rev-vdW-DF2 gives the RuH(PF2)(PF3) adsorbate on Ru(0001) (remark: this method missed its lab check) a formation energy relative to Ru(s), HF(g), PH3(g) and H2(g) of -5.05 eV.

rev-vdW-DF2 gives Al(CH3)F adsorbed on Mo(321) (remark: this method missed its lab check) a formation energy relative to Al(s), CH4(g), HF(g) and H2(g) of -2.76 eV.

HISS predicts that the self-trapped-hole peroxide state (q = +2) in amorphous InGaZnO4 quenched at 270 K/ps (on atoms within a few Å of an O site at the top of the valence band, originally bonded to Zn at 1.84 Å, Ga at 1.89 Å, Zn at 1.92 Å, Fermi level at the conduction band minimum, against the perfect film) (remark: a learned potential made the glass; not checked against measurements, and a related check on crystals missed; one site in one model) has an E_f (q = +2) of 4.33 eV.